{"formula": "MgScRhPd(110) surface", "sg": "F-43m", "case": "11.2 Å thin film", "xc": "r2SCAN", "surface energy γ [J m⁻²]": 1.5}
{"formula": "Co3Cu4", "sg": "Imm2", "case": "(110) surface, 10.1 Å film", "xc": "PET-OMat-S (machine-learned potential)", "surface energy γ [J m⁻²]": 1.7}